Formula	Space group	Theory	Remark	Result
CsAuICl	Cm	GW (G0W0@HSE06)	-	calculated smallest direct gap 6.688 eV
NaAlS2	P-4m2	PET-OMAD-S (machine-learned potential)	-	volume 22.6 Å³ per atom
La2RhCuC	P4/mmm	HSE12+SOC	-	density of states within about 0.2 eV of the Fermi level 0.310 states/eV per atom
MgAgAuGeS4	I-4	r²SCAN	doubtful: the cell and its end members may not have kept one structure	energy of mixing from MgAg2GeS4 and MgAu2GeS4 in the I-4 structure -0.607 meV/atom